Relaxed structures from a DFT study of these cases:
- RuO4 adsorbed on a full inhibitor layer of hexafluoroacetylacetone (enol) (bound by Hhfac → C5HO2F6* + ½ H2; 2.8 per nm²) on bare TiN(100)
- the reaction [C5HF6O2]* + RuO4 → [C5HF6O2]O2RuO2* at a full inhibitor layer of hexafluoroacetylacetone (enol) (bound by Hhfac → C5HO2F6* + ½ H2; 2.8 per nm²) on bare TiN(100)
- RuO4 adsorbed on a full inhibitor layer of hexafluoroacetylacetone (enol) (bound by Hhfac → C5HO2F6* + ½ H2; 2.8 per nm²), less one molecule per cell, on bare TiN(100)

They can include metastable forms and reference structures, such as a clean host or a free molecule. Learned potentials proposed many of the starting structures, and made any amorphous part.

A slab (C20F24H4N80O12RuTi80, net moment 0.4 μB), relaxed in r2SCAN+rVV10 with the first 80 atoms held:
221
Lattice="13.3585 0 0 0 13.3585 0 0 0 25" pbc="T T F"
N 0 0 6
N 6.679 0 6
Ti 4.676 0.668 6
Ti 11.355 0.668 6
N 2.672 1.336 6
N 9.351 1.336 6
Ti 0.668 2.004 6
Ti 7.347 2.004 6
N 5.343 2.672 6
N 12.023 2.672 6
Ti 3.34 3.34 6
Ti 10.019 3.34 6
N 1.336 4.008 6
N 8.015 4.008 6
Ti 6.011 4.676 6
Ti 12.691 4.676 6
N 4.008 5.343 6
N 10.687 5.343 6
Ti 2.004 6.011 6
Ti 8.683 6.011 6
N 0 6.679 6
N 6.679 6.679 6
Ti 4.676 7.347 6
Ti 11.355 7.347 6
N 2.672 8.015 6
N 9.351 8.015 6
Ti 0.668 8.683 6
Ti 7.347 8.683 6
N 5.343 9.351 6
N 12.023 9.351 6
Ti 3.34 10.019 6
Ti 10.019 10.019 6
N 1.336 10.687 6
N 8.015 10.687 6
Ti 6.011 11.355 6
Ti 12.691 11.355 6
N 4.008 12.023 6
N 10.687 12.023 6
Ti 2.004 12.691 6
Ti 8.683 12.691 6
Ti 0 0 8.112
Ti 6.679 0 8.112
N 4.676 0.668 8.112
N 11.355 0.668 8.112
Ti 2.672 1.336 8.112
Ti 9.351 1.336 8.112
N 0.668 2.004 8.112
N 7.347 2.004 8.112
Ti 5.343 2.672 8.112
Ti 12.023 2.672 8.112
N 3.34 3.34 8.112
N 10.019 3.34 8.112
Ti 1.336 4.008 8.112
Ti 8.015 4.008 8.112
N 6.011 4.676 8.112
N 12.691 4.676 8.112
Ti 4.008 5.343 8.112
Ti 10.687 5.343 8.112
N 2.004 6.011 8.112
N 8.683 6.011 8.112
Ti 0 6.679 8.112
Ti 6.679 6.679 8.112
N 4.676 7.347 8.112
N 11.355 7.347 8.112
Ti 2.672 8.015 8.112
Ti 9.351 8.015 8.112
N 0.668 8.683 8.112
N 7.347 8.683 8.112
Ti 5.343 9.351 8.112
Ti 12.023 9.351 8.112
N 3.34 10.019 8.112
N 10.019 10.019 8.112
Ti 1.336 10.687 8.112
Ti 8.015 10.687 8.112
N 6.011 11.355 8.112
N 12.691 11.355 8.112
Ti 4.008 12.023 8.112
Ti 10.687 12.023 8.112
N 2.004 12.691 8.112
N 8.683 12.691 8.112
N 0.003 0.003 10.247
Ti 4.647 0.698 10.231
Ti 11.338 0.692 10.209
N 2.674 1.334 10.229
Ti 0.72 2.025 10.215
Ti 7.347 2.038 10.228
N 5.344 2.667 10.23
N 12.028 2.669 10.247
Ti 9.995 3.327 10.224
N 1.338 4.009 10.233
Ti 5.98 4.642 10.222
Ti 12.71 4.652 10.223
N 4.011 5.343 10.228
N 10.693 5.339 10.247
Ti 2.033 5.974 10.224
Ti 8.683 6 10.233
Ti 4.64 7.348 10.232
Ti 11.331 7.372 10.211
Ti 0.709 8.689 10.227
Ti 7.36 8.706 10.213
N 12.027 9.35 10.247
Ti 3.333 10.027 10.237
Ti 9.992 10.005 10.219
Ti 5.987 11.334 10.222
Ti 12.703 11.332 10.225
N 10.69 12.019 10.239
Ti 2.039 12.686 10.228
Ti 8.683 12.685 10.223
N 6.671 0.003 10.254
N 9.34 1.335 10.257
Ti 3.341 3.341 10.287
N 8.011 4.017 10.265
N 0.003 6.679 10.251
N 6.672 6.677 10.254
N 2.67 8.01 10.275
N 9.345 8.01 10.26
N 5.338 9.34 10.253
N 1.339 10.695 10.261
N 8.007 10.694 10.261
N 4.013 12.026 10.278
Ti 10.68 5.353 12.231
Ti 6.7 6.682 12.236
Ti 13.351 6.678 12.227
Ti 10.68 12.027 12.22
Ti 13.344 13.344 12.223
Ti 6.697 13.352 12.232
N 4.695 0.648 12.295
N 11.367 0.653 12.307
N 0.641 1.985 12.293
N 7.345 1.982 12.312
Ti 12.02 2.656 12.268
N 3.333 3.342 12.298
N 10.036 3.359 12.306
N 6.035 4.692 12.278
N 1.98 6.026 12.293
N 8.685 6.025 12.346
N 4.685 7.329 12.314
N 11.362 7.336 12.311
N 0.647 8.674 12.307
N 7.347 8.665 12.283
Ti 12.037 9.347 12.263
N 3.334 10.02 12.276
N 10.035 10.039 12.299
N 6.017 11.364 12.288
N 12.668 11.365 12.342
N 1.99 12.707 12.316
N 8.687 12.693 12.323
Ti 9.35 1.33 12.398
N 12.679 4.684 12.361
Ti 9.338 8.013 12.44
Ti 5.32 9.34 12.387
Ti 1.345 10.699 12.414
Ti 7.987 10.675 12.449
Ti 8.02 4.01 12.452
Ti 2.637 8.022 12.481
Ti 4.036 12.019 12.509
Ti 2.643 1.283 12.65
Ti 4.045 5.398 12.635
Ti 5.393 2.644 12.65
Ti 1.273 4.031 12.659
O 9.438 1.548 14.314
Ru 3.406 3.3 14.294
O 9.406 8.259 14.34
O 5.27 9.365 14.271
O 1.37 10.728 14.321
O 2.701 1.424 14.39
O 5.302 2.693 14.399
O 1.487 3.937 14.38
O 7.972 4.035 14.406
O 4.049 5.209 14.363
O 2.449 8.072 14.424
O 8.002 10.754 14.356
O 4.18 11.973 14.445
F 12.189 2.432 14.6
F 12.282 8.789 14.666
F 11.638 0.441 15.308
C 9.978 2.13 15.309
F 6.582 7.498 15.315
C 10.018 8.858 15.303
F 11.402 6.945 15.444
C 11.409 1.725 15.55
C 5.366 9.49 15.521
C 8.644 10.887 15.463
C 8.332 3.897 15.612
F 0.734 6.273 15.65
C 2.014 8.205 15.616
C 11.359 8.264 15.612
C 1.286 10.546 15.57
F 7.469 12.931 15.631
C 4.484 11.774 15.672
F 0.708 12.83 15.718
C 9.651 10.046 15.92
F 4.911 0.698 16.083
C 9.407 3.131 16.069
C 5.981 8.284 16.224
C 1.606 9.379 16.244
C 4.996 10.613 16.243
F 12.547 11.372 16.215
F 6.348 4.988 16.289
C 0.521 11.643 16.297
C 8.276 12.099 16.304
C 1.711 6.898 16.353
F 2.74 6.073 16.459
C 7.605 4.76 16.64
C 4.314 12.983 16.601
F 11.903 2.051 16.727
F 9.376 12.797 16.663
F 8.24 5.951 16.767
F 11.862 8.568 16.797
H 10.203 10.352 16.799
F 3.023 13.275 16.8
F 5.053 7.555 16.859
H 9.814 3.345 17.049
F 6.899 8.649 17.131
H 1.363 9.329 17.295
H 5.177 10.612 17.306
F 7.654 11.759 17.446
F 1.23 7.11 17.589
F 0.822 11.732 17.593
F 4.858 12.759 17.811
F 7.614 4.186 17.853
